| Formula | Symmetry | Case | Functional | Remark | Result | experimental value |
|---|---|---|---|---|---|---|
| Fe-Ni-Pd compound FeNi$_9$Pd$_2$ | P4/mmm | - | PET-OMat-S (machine-learned potential) | without LO-TO splitting | highest-frequency Γ mode without LO–TO splitting 276 cm-1 | - |
| Cu4CdHgSn2Te8 | Amm2 | at 2 GPa | SCAN0 | - | calculated direct band gap 1.141 eV | - |
| Ta$_2$SiSeTe | P3m1 | - | rev-vdW-DF2 | - | average DOS within approximately ±0.2 eV of the Fermi level 0.268 states/eV per atom | - |
| Sr4SbPBr2 | P21/m | - | vdW-DF3-opt2 | - | calculated VBM–CBM gap 0.84 eV | - |
| ordered BCl$_{0.5}$Br$_{2.5}$ | Pm | - | r2SCAN+D3(BJ) | - | calculated direct band gap 4.452 eV | - |
| Si$_2$H$_7$NS | Cc | - | rVV10 | - | CBM effective mass 0.58 mₑ | - |
| ordered CuInS$_{1.5}$Te$_{0.5}$ | C2 | external pressure of 3 GPa | PBEsol | doubtful: the gap is so narrow that the bands may be crossed or inverted | calculated VBM–CBM gap 0.12 eV | - |
| HfMn2Ni9 | P4/mmm | - | r²SCAN | - | volume per atom 11.7 Å^3/atom | - |
| α-Fe | - | under biaxial strain of +1% in the (110) plane | PBEsol+SOC | - | net spin moment 2.12 Bohr magnetons per atom | unstrained Fe (bcc, Im-3m): saturation moment per atom 2.2 μB |
| Ir8Ni | I4/mmm | +2% biaxial strain in the (110) plane, other dimensions held | r²SCAN | - | reflectance at 589 nm 76.04 %; 589 nm refractive index 2.830; Im(ñ) at 589 nm 5.708; 193 nm refractive index 0.884; Im(ñ) at 193 nm 1.895 | - |
| AuSnSb (gold tin antimonide) | P$\bar{4}$3m | - | r²SCAN | doubtful | average DOS within approximately ±0.4 eV of the Fermi level 0.329 states/eV per atom | - |
| In5GaSe6 | Cm | - | LDA | - | calculated VBM–CBM gap 0.33 eV | - |